Calculated properties

Task: estimate the RPBE//r²SCAN+rVV10 result for the removal of one surface atom as H2O(g) on rearranged form of amorphous SiO2 with OH, after adsorbing 0.7 HCl per nm² (1.45 nm² cell) (remark: not checked against measurements; a rebuilt layer, which a real surface needn't reach; an upper bound; one patch of a glass that a learned potential made).
Answer: removal energy (at the easiest site found, with any ligands taken from the surface) 0.79 eV

Task: estimate the RPBE + harmonic transition-state theory on rescaled rev-vdW-DF2 geometries and vibrations result for inward diffusion of N at the Nb(110) surface (1.6 N atoms/nm², from its most stable site on the surface to that up to 2.15 Å deep) (remark: the same calculation in rev-vdW-DF2 missed its lab check).
Answer: log10 of the rate constant in s⁻¹ (200 °C) -0.3, log10 of the rate constant in s⁻¹ (300 °C) 2.0 and log10 of the rate constant in s⁻¹ (400 °C) 3.6

Q: What does r²SCAN + T-matrix and Boltzmann transport give for Cr at the Sn position in rutile stannic oxide (space group #136) (charge state 0, 2 unpaired spins, defect concentration 1e20 cm⁻³) (remark: this method missed its lab check; leaves out scattering by the defect's spin or reorientation)?
A: The lattice thermal conductivity at 300 K (perpendicular to c) is 34.5 W/(m K) and the lattice thermal conductivity at 300 K (along c) is 48.4 W/(m K).

Task: estimate the HSE result for Mg at the Hf position complexed with Ti at the Hf position in m-hafnium dioxide (charge -1, spin 1/2, about C1 symmetry, nucleus: O with 1 Mg at 2.16 Å and 2 Hf at 2.17 to 2.23 Å, with the most spin) (remark: this charge is never the stable one).
Answer: principal ¹⁷O hyperfine value (smallest in size) 80.6 MHz, principal ¹⁷O hyperfine value (middle in size) 81.3 MHz, principal ¹⁷O hyperfine value (largest in size) -296 MHz and core-polarization part of the isotropic ¹⁷O hyperfine coupling 107 MHz

Q: What does r²SCAN give for an O atom (bonded to 1 In and 2 Ga; 2.63 Å from the defect) at interstitial H (charge -1; as a hydroxyl; nearest metals Ga at 2.6 Å, Ga at 2.6 Å, In at 2.6 Å, Ga at 2.6 Å and In at 2.7 Å) in non-crystalline In–Ga–Zn oxide with [In]:[Ga]:[Zn] = 3:2:1 (remark: not checked against measurements; a learned potential made the glass; it may ionize in a larger cell; metals trap two of the electrons, and in HSE06 such forms are almost never as stable as charge +1; without the cell's charged background, about 0.2 eV higher per unit of positive charge; with the core hole its sign may differ)?
A: The initial-state O 1s binding-energy shift (relative to its element's mean in the defect-free film) is 0.34 eV and the initial-state O 1s binding-energy shift (relative to the same atom without the defect) is 0.04 eV.

Q: What does harmonic transition-state theory on optB88-vdW//rev-vdW-DF2 give for dissociation of adsorbed cyclo[C(CHCH)CH(O)CHCHCH] into cyclo[C(CHC)CH(O)CHCHCH]* and H* on Rh(100) (remark: the same calculation in rev-vdW-DF2 missed its lab check on barriers)?
A: The log10 of the forward rate constant in s⁻¹ (200 °C) is 7.2, the log10 of the forward rate constant in s⁻¹ (300 °C) is 8.3, the log10 of the forward rate constant in s⁻¹ (400 °C) is 9.1 and the log10 of the backward rate constant in s⁻¹ (300 °C, per site at unit coverages) is 7.5.

Task: estimate the r²SCAN result for an O atom (bonded to 3 In; 3.04 Å from the defect) at interstitial H (charge -1; as H on metal; nearest metals In at 1.8 Å, Zn at 2.7 Å, In at 2.9 Å, In at 3.3 Å and Ga at 3.3 Å) in non-crystalline In–Ga–Zn oxide with [In]:[Ga]:[Zn] = 10:1:1 (remark: not checked against measurements; a learned potential made the glass; the structure isn't a minimum in HSE06; usually not the lowest form at this charge; without the cell's charged background, about 0.2 eV higher per unit of positive charge; with the core hole its sign may differ).
Answer: initial-state O 1s binding-energy shift (relative to its element's mean in the defect-free film) -0.64 eV and initial-state O 1s binding-energy shift (relative to the same atom without the defect) -0.47 eV

Task: estimate the harmonic transition-state theory on r²SCAN+rVV10//rev-vdW-DF2 result for the transfer of one chlorine atom from Al(CH3)2Cl* to the surface, leaving Al(CH3)2*, on Al/Co-terminated CoAl(110) at an initial coverage of 14.3 Al* per nm² (surface cell area 0.91 nm²) (remark: the same calculation in rev-vdW-DF2 missed its lab check on clean surfaces' barriers; it may split as it lands; the slab's lower magnetic state isn't used; further bonds break past the saddle).
Answer: log10 of the forward rate constant in s⁻¹ (200 °C) 10.6, log10 of the forward rate constant in s⁻¹ (300 °C) 11.0 and log10 of the forward rate constant in s⁻¹ (400 °C) 11.3

Q: What does r²SCAN+rVV10 on rev-vdW-DF2 geometries give for an ordered monolayer of the alkyne C10H18 (R-C≡CH → RCC* + ½ H2, R = octyl) on adsorbate-free RuAl(110) (coverage 3.19 molecules nm⁻², 2 per surface cell) (remark: not checked against measurements; r2SCAN+rVV10's magnetism here may be an artefact)?
A: The reaction energy per molecule (from the uncoated surface and the gas, negative if favourable) is -2.85 eV and the work function of the uncoated surface is 4.82 eV.

Task: estimate the r²SCAN+rVV10 result for Ca/Ta co-substituted Pca2₁ HfO2 (Ca on 3.12% of cation sites, Ta on 6.25% of cation sites) (zero stress, one Hf29Ta2CaO64 special quasirandom structure (SQS)).
Answer: effective coordination number of Ta 6.7, mean bond length of Ta 2.048 Å, effective coordination number of Hf 6.7, mean bond length of Hf 2.130 Å, effective coordination number of Ca 6.8 and mean bond length of Ca 2.292 Å

Q: What does HSE06 ΔSCF on r²SCAN+rVV10 geometries give for an O atom (in ClMoO2; bonded to Mo) of reacted MoO2Cl2 (split into ClMoO2 (on O and Zn) and Cl (on Zn)) on pristine (10-10)-oriented slab of wurtzite-phase ZnO (0.75 nm⁻² coverage) (remark: not checked against measurements; other products may be lower)?
A: The core-level O 1s binding-energy shift (relative to O bonded to Mo in gaseous MoO2Cl2) is -2.46 eV.

Task: estimate the transition-state theory with Eckart tunneling on PBE0-D3(BJ)//ωB97X-D3(BJ) result for the (MeCp)Rh(chd) + N2H4 gas-phase protolysis to Rh(NH2NH)(chd) + MeCpH (MeCpH: 1-methylcyclopentadiene, chd: 1,3-cyclohexadiene) (remark: the same calculation in ωB97M-V missed its lab check on rates).
Answer: log10 of the rate constant in cm³ molecule⁻¹ s⁻¹ (100 °C, high-pressure limit) -34.3, log10 of the rate constant in cm³ molecule⁻¹ s⁻¹ (200 °C, high-pressure limit) -30.1, log10 of the rate constant in cm³ molecule⁻¹ s⁻¹ (300 °C, high-pressure limit) -27.4 and log10 of the rate constant in cm³ molecule⁻¹ s⁻¹ (400 °C, high-pressure limit) -25.4

Q: What does optB88-vdW//rev-vdW-DF2 give for Cl(ads) on IrAl(110) with Al/Ir termination and 3.9 I(ads) per nm² already present (surface cell area 1.02 nm²) (remark: the same calculation in rev-vdW-DF2 missed its lab check on clean surfaces)?
A: The adsorption energy (negative if bound) is -2.98 eV and the change in adsorption energy from the clean surface (positive if weaker) is 0.28 eV.

Q: What does rev-vdW-DF2 give for an ordered monolayer of the silanetriol C11H27NO3Si (O-H* + R-Si(OH)3 → O-Si(OH)2R* + H2O, R = 11-aminoundecyl) on (0001) face of beta-Si3N4 covered with 6.0 OH and 6.0 NH per nm² (coverage 2 molecules nm⁻², 1 per surface cell) (remark: this kind of calculation missed its lab check; such changes were mostly too negative; the silanes aren't cross-linked)?
A: The change in work function on coating (the step in the vacuum level, with no band bending) is -1.36 eV.

Q: What does HSE06 on r²SCAN geometries give for an O atom (bonded to 3 In and 1 Zn at 1.94 to 2.36 Å) in non-crystalline In–Ga–Zn oxide with [In]:[Ga]:[Zn] = 5:1:3 (quenched, defect-free, sample ID 5) (remark: such values missed their lab check; a learned potential made the glass)?
A: The quadrupole coupling C_Q of ¹⁷O is 2.35 MHz.

Task: estimate the ωB97X-D3(BJ) result for the gas-phase ligand exchange MoCp(CO)2(NO) + Al(CH3)3 → Mo(CH3)(CO)2(NO) + Al(CH3)2Cp.
Answer: reaction entropy at 298 K and 1 bar 29.8 J/(mol K) and zero-point contribution to the reaction enthalpy -6.5 kJ/mol

Task: estimate the r²SCAN result for substitutional O in c-silicon (spin magnetic moments of 1 and 0 μB in charge states +1 and 0, respectively) (remark: it has rearranged away from the named sites; a lower electronic state was found; one charge would lose its carrier to a band; from an extrapolated curve; such values missed their lab check).
Answer: relaxation energy (charge +1, from the geometry of charge 0) 0.37 eV and Huang Rhys factor (charge +1, from the geometry of charge 0) 24

Q: What does G0W0@ωB97X-D3(BJ)//ωB97X-D3(BJ) give for gaseous POF3 (name: phosphoryl fluoride)?
A: The binding energy of occupied level 1 (counted from the highest, with levels of like energy grouped) is 13.5 eV, the binding energy of occupied level 2 (counted from the highest, with levels of like energy grouped) is 15.7 eV, the binding energy of occupied level 3 (counted from the highest, with levels of like energy grouped) is 17.2 eV, the binding energy of occupied level 4 (counted from the highest, with levels of like energy grouped) is 17.8 eV, the binding energy of occupied level 5 (counted from the highest, with levels of like energy grouped) is 18.9 eV and the binding energy of occupied level 6 (counted from the highest, with levels of like energy grouped) is 19.5 eV.

Q: What does ωB97M-V/SMD//B3LYP-D4 with no outer waters give for the aqueous equilibrium [Au(HSO4)(OH)(H2O)2]⁺ + SO4²⁻ ⇌ [Au(SO4)2(H2O)2]⁻ + H2O (ligand, in any protonation state: sulfate) (remark: this method missed its lab check; the method's mean absolute error on like measurements is 9.3 log units)?
A: The log10 of the binding constant at 25 °C is 17.9 and the standard Gibbs energy of reaction at 25 °C is -102.2 kJ/mol.

Q: What does GGA-PBEsol give for interstitial S (S(i)) diffusion in cubic dicopper oxide (space group #224) (path: the lowest for long-range travel, charge 0) (remark: an unconfirmed saddle; not checked against measurements)?
A: The migration barrier is 0.58 eV.

Q: What does r²SCAN give for an ordered alloy with P substituting for 1 of 8 N atoms in titanium mononitride (space group #225) (neutral Ti8N7P cell of symmetry Fm-3m, in tension along [100], other stresses relaxed)?
A: The transverse strain (perpendicular to the load and to [010], at 1% tensile strain) is -0.2 %, the transverse strain (perpendicular to the load and to [010], at 2.5% tensile strain) is -0.4 %, the transverse strain (perpendicular to the load and to [010], at 5% tensile strain) is -0.8 %, the transverse strain (perpendicular to the load and to [010], at 7.5% tensile strain) is -1.2 %, the transverse strain (perpendicular to the load and to [010], at 10% tensile strain) is -1.5 % and the transverse strain (perpendicular to the load and to [010], at 12.5% tensile strain) is -1.8 %.

Q: What does rev-vdW-DF2//r²SCAN+rVV10 give for the etch step (*Ge)2GeBr2 + HCl(g) → (*Ge)GeBr2Cl + *GeH (HCl breaking the Ge-Ge back bond; once the site has reacted with 1 Br2) on Br-terminated Ge(100)-(2×1) (one Br per dimer atom) (1.28 nm² surface cell) (remark: r2SCAN+rVV10 missed its lab check on barriers; includes the strain of a crowded layer; one ligand starts as a bridge to another atom; other bonds change too)?
A: The activation barrier (from an intermediate) is 1.39 eV, the transition-state energy (relative to the separated reactants) is 0.77 eV, the reverse barrier is 0.87 eV and the overall barrier (largest rise from any state to a later one) is 1.39 eV.

Q: What does G0W0@ωB97X-D3(BJ)//ωB97X-D3(BJ) give for gaseous NiOBr (name: bromooxonickel) (remark: not checked against measurements)?
A: The binding energy of occupied level 19 (counted from the highest, with levels of like energy grouped) is 28.3 eV and the binding energy of occupied level 20 (counted from the highest, with levels of like energy grouped) is 31.1 eV.

Q: What does GGA-PBEsol give for perovskite SrZrO3 with 1 Zn_Zr and 2 Nb_Zr substitutions in 8 formula units (minimum-energy arrangement found, unstressed, SG P-1, axes of the pseudocubic cell labeled a ≤ b ≤ c, single domain, T = 0 K, fixed strain) (remark: the same calculation in r2SCAN+rVV10 missed its lab check)?
A: The lowest principal static permittivity is 42.8, the middle principal static permittivity is 46.6 and the highest principal static permittivity is 60.2.

Q: What does LAK with a full core hole on r²SCAN geometries give for an O atom (neighbours Ga at 1.85 Å (which has 4 O), Zn at 1.92 Å (4 O), Zn at 2.04 Å (5 O)) in amorphous ternary oxide containing gallium and zinc in a mole ratio of 1 to 1 (defect-free, melt-quenched sample 2, broadened by 1 eV, energy scale aligned to the experimental peak of ZnO) (remark: such values missed their lab check; a learned potential made the glass)?
A: The onset of the O K-edge absorption (where the cross-section reaches 0.25 Mb) is 531.87 eV, the centroid of the O K-edge absorption (over 528 to 548 eV) is 538.51 eV, the peak energy of the O K-edge absorption (1st of 4 peaks) is 534.0 eV, the peak energy of the O K-edge absorption (2nd of 4 peaks) is 538.7 eV, the peak energy of the O K-edge absorption (3rd of 4 peaks) is 542.4 eV and the peak energy of the O K-edge absorption (4th of 4 peaks) is 546.1 eV.

Task: estimate the r²SCAN+rVV10 result for the band of the Hf-O stretch of OH bonded to Ga and Hf (one mode per cell) at the reacting site after the step O-HfCl3* + H2O → O-HfCl2(OH)* + HCl (earlier: HfCl4 binds at O-H and loses Cl as HCl) on amorphous InGaZnO4 with 6.9 OH per nm² (1.2 nm² cell) (remark: not checked against measurements; one small patch, and a learned potential made the glass; other bonds also changed, which the equation doesn't show; the product may have lower forms).
Answer: infrared intensity (per cell, field normal to the surface) 11 km/mol

Task: estimate the HSE result for Pb at the Mg position in cubic Mg3CdTe4 (space group #215) (alloy with ordered site occupancies) (remark: spin-orbit coupling matters here, and is left out; the host's gap may be too narrow).
Answer: transition level above valence band (+2/+1) 0.31 eV, transition level below conduction band (+2/+1) 2.45 eV, transition level above valence band (+1/0) 0.82 eV and transition level below conduction band (+1/0) 1.93 eV

Task: estimate the rev-vdW-DF2 result for a bilayer of GaSe-type GaInSe2 (Se-Ga-In-Se from the bottom) in AbbA BccB stacking (sites lettered from the bottom, anions in capitals) (remark: not checked against measurements).
Answer: electrostatic potential step (vacuum above minus below) -394.9 mV, interlayer shear mode of rigid layers 13.4 cm-1 and interlayer breathing mode of rigid layers 23.7 cm-1

Q: What does HSE give for Zn at the Al position in tetragonal Al2SbAs (space group #115) (alloy with ordered site occupancies) (remark: a further charge may be stable; not checked against measurements)?
A: The highest stable charge is 0.00 e and the lowest stable charge is -1 e.

Q: What does RPBE give for Zr/Pt(111) (single adatom, B step, triangular microfacet) (remark: the same calculation in r2SCAN+rVV10 missed its lab check on barriers; the adatom is metastable, as it's lower once it enters or rearranges the surface; the program warned about an electronic state)?
A: The hopping barrier along the step's foot is 0.507 eV, the barrier for descending the step by a hop, from its upper edge is 0.548 eV, the barrier for descending the step by exchange, from its upper edge is 0.046 eV and the Ehrlich-Schwoebel barrier by exchange (descent saddle less terrace saddle) is 0.315 eV.

Q: What does GGA-PBEsol give for Sn substituting for Cu at the Σ5 (310)[001] symmetric tilt grain boundary in θ-CuAl2 (1.1 at/nm² of solute) (remark: not checked against measurements; may include another fault beside the boundary)?
A: The segregation energy from the same sort of site in bulk CuAl2 (negative if bound) (most stable site) is -0.24 eV.

Task: estimate the CCSD(T)//ωB97X-D3(BJ) result for gaseous CrO2 (name: chromium dioxide).
Answer: adiabatic electron affinity 2.44 eV